Calculated properties

| formula | symmetry | system | functional | remark | result | experiment |
|---|---|---|---|---|---|---|
| Zn4In4PO9 | Cm | far pair | PBEsol | doubtful: the reference from which the result counts may be unsound | defect–defect interaction energy (negative if attractive) -0.757 eV | - |
| TiCrC2 | P63/mmc, No. 194 | neutral missing C atom, 32-atom supercell, referenced to the pure elements | PBEsol | - | formation energy 0.9 eV | - |
| (111) Ba2MgH6 surface | Fm-3m, No. 225 | film 4.6 angstroms in thickness | PBEsol | - | γ_surf 0.3 J/m^2 | - |
| AuCu3-type UTl3 | - | La-on-U substitution, sublattice concentration 1/8 | MVS | - | density of states within about 0.4 eV of the Fermi energy 0.462 states/eV per atom; spin polarisation in the vicinity of the Fermi level 2.37 %; total spin magnetic moment of the cell 2.632 μB; maximum spin magnetic moment on a single atom 2.827 μB | - |
| CuMnTe2 | P-4m2, No. 115 | neutral Cu antisite on the Mn site, calculated in a cell of 32 atoms | r²SCAN | - | average outward breathing displacement of the defect's nearest neighbours -0.107 Å; largest host-atom relaxation distance 0.108 Å | - |
| Ir2MnTe6 | - | slab cut parallel to the (010) plane, around 8 Å in thickness, indices relative to the ordered structure's axes, outermost Ir exchanged for Nb | PBEsol | - | density of states within about 0.2 eV of the Fermi energy 0.555 states/eV per atom; spin polarisation in the vicinity of the Fermi level 35.58 %; maximum spin magnetic moment on a single atom 3.950 μB | - |
| MgCu5 | - | (110) film, about 10 Å thick ({311} on the underlying cubic axes), with Pd for the outermost Cu | SOGGA | - | electron work function 4.7 eV | - |
| BaInAuGe2 | I4mm, No. 107 | Bi-on-Ge substitution, sublattice concentration 1/10 | r²SCAN | - | density of states within about 0.4 eV of the Fermi energy 0.341 states/eV per atom | - |
| In3N2P | P3m1, No. 156 | Pb-on-In substitution (site 3 of 6), sublattice concentration 1/18 | HSE06 | - | density of states within about 0.4 eV of the Fermi energy 0.069 states/eV per atom | - |
| cubic CuCr2O4 | - | neutral O interstitial, calculated in a cell of 28 atoms | r²SCAN | - | largest host-atom relaxation distance 0.725 Å | - |
| B-Ta2O5 | C2/c | (001) surface, 5.4 Å film | HSE06 | - | IP 8.5 eV | - |
| Ag5Cu3 | C2/m, No. 12 | Li-on-Cu substitution (12-fold site), sublattice concentration 1/9 | PBEsol | - | density of states within about 0.4 eV of the Fermi energy 0.271 states/eV per atom | - |
| (11-20) LiNbO3-type MgTiO3 surface | - | film 7.6 angstroms in thickness | HISS | - | calculated smallest valence-to-conduction band gap at the same k-point 5.625 eV | bulk MgTiO3 (R-3): band gap = 3.7 eV (298 K) |
| AgCuZnGeTe4 | I-4, No. 82 | Ga-on-Zn substitution, sublattice concentration 1/5 | r²SCAN | - | substitution energy 0.5 eV | - |
| (100) NbFeNi2 surface | I4/mmm, No. 139 | film 7.2 angstroms in thickness | r²SCAN | - | density of states within about 0.2 eV of the Fermi energy 0.814 states/eV per atom; spin polarisation in the vicinity of the Fermi level -24.98 %; maximum spin magnetic moment on a single atom 3.077 μB | - |
| Ti12PtIn3 | P4/mmm, No. 123 | neutral missing Ti atom (site 4 of 5), calculated in a cell of 32 atoms | PBEsol | - | density of states within about 0.4 eV of the Fermi energy 1.381 states/eV per atom | - |
| ZrTi2TaGe2 | P4mm, No. 99 | neutral missing Ti atom, calculated in a cell of 24 atoms | r2SCAN+SOC | - | density of states within about 0.4 eV of the Fermi energy 0.702 states/eV per atom | - |
| Ti4Rh3 | R-3 | neutral Ti vacancy (next to 7 Rh and 1 Ti), 28-atom cell | r²SCAN | - | density of states within about 0.4 eV of the Fermi energy 0.956 states/eV per atom | - |
| Cs2BaThS4 | P2/m, No. 10 | neutral missing Cs atom (site 1 of 2), 32-atom supercell, referenced to the pure elements | PET-OMat-S+D3(BJ) (machine-learned potential) | - | formation energy 2.6 eV | - |
| (110) Y3Ag2Al surface | P4/mmm, No. 123 | film 7.5 angstroms in thickness | PBEsol | - | density of states within about 0.2 eV of the Fermi energy 1.100 states/eV per atom | - |
| ordered Hf0.6Ti0.4Se2 | C2/m, No. 12 | free-standing 2D crystal, number of layers: 1 | PET-OMAD-S (machine-learned potential) | doubtful: it includes the strain energy of another functional's geometry | formation energy per atom -1.2 eV/atom | - |
| PtCu6Zn | P4/mmm, No. 123 | neutral missing Pt atom, 32-atom supercell, referenced to the pure elements | vdW-DF-C09 | doubtful: it includes the strain energy of another functional's geometry | formation energy 2.5 eV | - |
| RuRh2Pt6 | C2/m | neutral Pt vacancy (next to 6 Pt, 5 Rh and 1 Ru), 36-atom cell | SCAN+rVV10 | - | density of states within about 0.4 eV of the Fermi energy 1.329 states/eV per atom | - |
| AgCuS6 | C2/m, No. 12 | - | r2SCAN+D4 | - | density of states within about 0.2 eV of the Fermi energy 0.328 states/eV per atom | - |